Computed values

When a Si atom (in Cl2HSi; bonded to H and 2 Cl, and to O of the surface) of reacted SiH2Cl2 (split into Cl2H2OSi (with OH from the slab, with no bond to the surface) and H (on Ge)) on Ge(100)-(2×1) with every dimer capped by one OH and one H, the OH groups aligned on one side of the row (adsorbate coverage of 0.78 per nm²) is calculated with r2SCAN ΔSCF on r2SCAN+rVV10 geometries (remark: not checked against measurements; other products may be lower), the core-level Si 2p3/2 binding-energy shift (relative to Si bonded to 2 H and 2 Cl in gaseous SiH2Cl2) is -1.17 eV, the initial-state part of the Si 2p3/2 shift (relative to Si bonded to 2 H and 2 Cl in gaseous SiH2Cl2) is 0.05 eV and the final-state (screening) part of the Si 2p3/2 shift (relative to Si bonded to 2 H and 2 Cl in gaseous SiH2Cl2) is -1.22 eV.